Q: What does r2SCAN meta-GGA give for ScZn₂Si₂ [I4/mmm] (no spin)?
A: The V/N is 16.2 A^3/atom.

Task: estimate the r2SCAN meta-GGA result for MnRhPtSn [I4̄m2].
Answer: V/N 15.7 A^3/atom